Computed values

When a parallel bilayer of CdI2-type ZnBr2 on ZrSe2 midway between AbC AbC and AbC BcA stacking (stacking written from the bottom layer up, anion sites capitalized, lattice mismatch fully accommodated by strain) is calculated with r2SCAN+rVV10 (remark: not checked against measurements), the relative energy with respect to AbC AbC stacking is 17.24 meV per unit cell, the interlayer spacing d (between the facing atomic planes) is 3.322 Å and the electrostatic potential difference (vacuum above minus vacuum below) is 89.2 mV.
We ran r2SCAN ΔSCF on r2SCAN+rVV10 geometries on a surface In atom (bonded to 5 O, and to O of the adsorbate; 1.5 Å below the adsorbate-free surface's top heavy atom) beside reacted acetylacetone (enol) (split into C5H7O2 (on In) and H (on O)) on fluorinated bixbyite In2O3(111), with 3.4 bridging F per nm² (coverage 0.56 per nm²) (remark: its lab check passed, but had no case like this; its calibration, in a metal, may not carry over; other products may be lower) and found that its In 3d5/2 binding energy (referenced to the vacuum level of the adsorbate-free surface, calibrated to one measured line) is 450.40 eV.
We ran transition-state theory on HSE06-D3(BJ)//r2SCAN+rVV10 on the reaction O-ZrCl3* + H2O → O-ZrCl2(OH)* + HCl (co-reactant's ligand exchange; following O-H* + ZrCl4 → O-ZrCl3* + HCl; the grafted Zr is bonded to one O and two OH of the surface) on α-Al2O3(0001) bearing 15.3 bridging OH per nm² (hydroxylated) (lateral cell size 1.37 nm²) (remark: r2SCAN+rVV10 missed its lab check on barriers; the products lie above the transition state) and found that its log10 surface reaction rate constant (s⁻¹, from the adsorbed state, 300 °C) is 7.4 and its log10 surface reaction rate constant (s⁻¹, from the adsorbed state, 400 °C) is 8.4.
When one He atom in TiSi2O6 in the amorphous state (at one cell's bottleneck, in a ring of 2 Ti, 4 Si and 6 O atoms, centred 2 Å from the nearest atom of the undisturbed glass, closest contact He to O 2.32 Å, at the transition state) is calculated with r2SCAN+rVV10 (remark: a learned potential made the glass), the net atomic charge on He (Bader) is -0.02 e, the displacement of the most displaced atom of the amorphous host is 0.35 Å and the distortion energy of the glass matrix is 0.09 eV.
When a C atom (bonded to 3 H and N; C-N 1.45 Å; one of 2 alike) of intact adsorbed Ta(NMe2)5 on 0.25 ML O(fcc)/Ir(111)-(2×2) (θ = 0.98 nm⁻²) is calculated with r2SCAN ΔSCF on r2SCAN+rVV10 geometries (remark: not checked against measurements; at best metastable, as a reacted form is lower), the C 1s XPS chemical shift vs. C bonded to 3 H and N in gas-phase Ta[N(CH3)2]5 (adsorbate-free surface work function added) is -0.19 eV.
We ran r2SCAN+rVV10 on the band of the C-C stretch of CH2 bonded to C and Si (mixed with the rock of CH3 bonded to C; the higher in wavenumber of 2 such; one mode per cell) at the reacting site after the step N-H* + Si(nPr)Cl3 → N-Si(nPr)Cl2* + HCl on β-Si3N4(0001) with surface densities of 6.0 nm⁻² for NH2 and 6.0 nm⁻² for NH (A_cell = 1.5 nm²) (remark: not checked against measurements; the product may have lower forms) and found that its IR intensity per cell with the field normal to the surface is 0.0 km/mol.
We ran r2SCAN+rVV10//rev-vdW-DF2 on the reaction Si2H6* + I* → SiH3SiH2* + HI* on Si-terminated NbSi2(10-12) precovered with 5.2 I per nm² (lateral cell area: 1.53 nm²) (remark: not checked against measurements; the surface itself rearranges; an adsorbed state may be short-lived; the layer rearranges into a higher form than its reference, and a lower one may exist) and found that its reaction energy E_rxn, non-interacting separate adsorbates is 0.51 eV.
We ran r2SCAN+rVV10 on an anatase cell of 16 TiO2 units in which neodymium replaces 1 of the titanium atoms and fluorine replaces 1 of the oxygen atoms (most stable arrangement identified, P1 cell fully relaxed at 0 GPa) (remark: not checked against measurements; 4f levels left out) and found that its O-projected weight of the valence band edge is 0.96 and its normalized projection of the CBM onto Ti atoms is 0.98.
We ran r2SCAN on B on Si's site with added H near the interface of nitrided SiO2 on the polar faces of 4H-SiC (3.7 Å deep on the 4H-SiC side of interface 1, nitrided SiO2/Si-face 4H-SiC(0001)) (remark: one site in one model; shallow levels aren't counted) and found that its energetically favoured defect charge q throughout the energy gap of 4H-SiC is 0.00 e.
We ran r2SCAN+rVV10 on rev-vdW-DF2 geometries on an ordered monolayer of the aminosilane C10H16F9NSi (O-H* + R-SiMe2(NMe2) → O-SiMe2R* + HNMe2, R = 1H,1H,2H,2H-perfluorohexyl) on 4H-SiC(0001), with one OH on each top Si atom (3.05 molecules/nm², 1 per cell) (remark: this kind of calculation missed its lab check; on the hexagonally stacked one of this polytype's two terraces; such changes were mostly too negative; the uncoated slab has two close forms, which differ in work function) and found that its WF shift vs. uncoated substrate (flat-band vacuum-level step) is 1.40 eV.
We ran r2SCAN+rVV10 on adsorbed SiH2Cl2 on fluorinated monoclinic-phase ZrO2(001) with a bridging F density of 7.5 nm⁻² (molecularly adsorbed at 0.93 per nm²) (remark: at best metastable, as a reacted form is lower in r2SCAN+rVV10) and found that its E_def(surface) is 0.08 eV, its energy cost of distorting the adsorbate from its free geometry to its adsorbed geometry is 0.07 eV, its adsorbate-surface interaction energy relative to the deformed fragments is -0.82 eV, its ΔE_c,nl on adsorption (nonlocal dispersion term) is -0.27 eV, its change in zero-point energy upon adsorption is 0.03 eV and its highest adsorbate harmonic frequency is 2334 cm^-1.
We ran HISS on a near-interface Ge dangling bond backed by three Ge, HfO2 on Ge(001) (0.6 Å into the Ge from interface 1, the upper (001) face of Ge against HfO2, total charge +1, reaction: Ge-H + H on an anion → bare Ge + H2) (remark: one path at one site in one model; an end point may not be fully relaxed; may include a change elsewhere in the stack; more than one step, with one saddle converged; the path dips below its end; not checked against measurements) and found that its activation energy of the reverse reaction is 0.05 eV.
We ran r2SCAN+rVV10//rev-vdW-DF2 on the reaction Ni(tmeda)Cl2* → Ni(CH3N(CH2)CH2CH2N(CH3)CH3)Cl2* + H* on Ni/Si-terminated NiSi(111) precovered with 3.9 I per nm² (1.54 nm² cell, tmeda: tetramethylethylenediamine) (remark: the same calculation in rev-vdW-DF2 missed its lab check on clean surfaces' barriers; the barrier may be too high, as the path starts above the reactants' lowest state; the barrier may be too low, as DFT didn't follow the whole path; may be bound too weakly, as this method favours another spin) and found that its activation energy from the adsorbed reactant is 2.06 eV.
When a single Au adatom on hydroxylated monoclinic HfO2(-111), with 2.3 terminal OH and 2.3 bridging OH per nm² (prior to any reaction with the substrate) is calculated with PBEsol (remark: the same calculation in r2SCAN+rVV10 missed its lab check), the atomic binding energy to the surface, referenced to the atom in vacuum (positive if bound) is 1.02 eV.
We ran LAK on r2SCAN geometries on Al-site-doped AlAs (F-43m) with 3.4×10²⁰ Zn atoms per cm³ (1.56% of that sublattice) (without spin-orbit coupling, periodic arrangement of neutral dopant atoms, undoped bulk r2SCAN cell dimensions) (remark: not checked against measurements) and found that its shift caused by doping in the lowest of the levels split from the top of the valence band is -0.260 eV, its Bloch spectral weight of the lowest level of the split VBM is 14 %, its doping shift ΔE_v of the second-lowest-energy component of the split VB edge is 0.088 eV and its spectral weight of the second-lowest VBM-derived level is 85 %.
When the band of the C-C stretch of CH bonded to two C (the 2nd highest in wavenumber of 4 such; one mode per cell) at the reacting site after the step aniline → NHPh* + H* (aniline dissociates at a bond to H) on uncovered (0001) face of cobalt (A_cell = 0.8 nm²) is calculated with r2SCAN+rVV10 (remark: not checked against measurements; the product may have lower forms), the IR intensity per cell with the field normal to the surface is 0.0 km/mol.